Computed values

| Compound | System | Functional | Remark | QCC C_Q for In-115 [MHz] |
|---|---|---|---|---|
| a-InGaZnO₄ cooled at a rate of 270 × 10¹² K/s | In atom (bonded to 6 O at 2.06 to 2.56 Å), pristine, quenched model 3 | HSE06 on r2SCAN geometries | such values missed their lab check, which had only other elements; a learned potential made the glass | 44 |